Simulation summary

anatase-type ZrO2 in I41/amd, under biaxial strain of +2% in the (001) plane, other dimensions fixed | r2SCAN meta-GGA | lowest optical phonon at the zone centre (negative if imaginary) 135.4 cm⁻¹ | mean electronic relative permittivity 4.134 | long-wavelength refractive index (mean over directions) 2.033 | birefringence (extraordinary less ordinary index) -0.024; vs measured: unstrained ZrO2 (baddeleyite, P21/c): size of the birefringence = 0.07 (greatest minus least index); unstrained ZrO2 (phase not stated): electronic permittivity = 4.8 (from refractive index squared), refractive index = 2.2 (at 633 nm)
ordered In0.75Ga0.25Se in P3m1 | MACE-MPA-0+D3(BJ) (machine-learned potential) | lowest optical phonon at the zone centre (negative if imaginary) 17.42 cm⁻¹
LiCuIBr in P3m1 | PET-MAD-S 1.6 (machine-learned potential) | lowest optical phonon at the zone centre (negative if imaginary) 36.24 cm⁻¹
LuYO3 in R-3c | MACE-MPA-0 (machine-learned potential) | lowest optical phonon at the zone centre (negative if imaginary) -195.1 cm⁻¹
NiCoB in Ima2 | MACE-MPA-0 (machine-learned potential) | lowest optical phonon at the zone centre (negative if imaginary) 137.1 cm⁻¹
rosiaite-type NiSb2O6 | SevenNet-0 (machine-learned potential) | lowest optical phonon at the zone centre (negative if imaginary) 99.97 cm⁻¹
KSbO2S in P4mm | PET-OMat-S (machine-learned potential) | lowest optical phonon at the zone centre (negative if imaginary) 96.45 cm⁻¹
GaAl2 in I4/mmm, at 2.5 GPa | PET-OMAD-S (machine-learned potential) | lowest optical phonon at the zone centre (negative if imaginary) 89.58 cm⁻¹